Compound  Space group  System  Method  Result
Au3Pt(110) surface  Pmmm  4.6 Å thick layer  r²SCAN  density of states within about 0.2 eV of the Fermi level 0.621 states/eV per atom
V7Ge(100) surface  I4/mmm  10.5 Å thick layer  AM05  density of states within about 0.2 eV of the Fermi level 1.357 states/eV per atom
In2Hf  -  thin (001)-oriented layer, thickness of about 13 Å, with substitution of the outermost In by Ga  LDA  density of states within about 0.2 eV of the Fermi level 0.444 states/eV per atom
AgDySi  P-62m  -  r²SCAN  density of states within about 0.2 eV of the Fermi level 0.966 states/eV per atom; spin polarisation near the Fermi level -80.30 %; largest spin moment on one atom 4.737 μB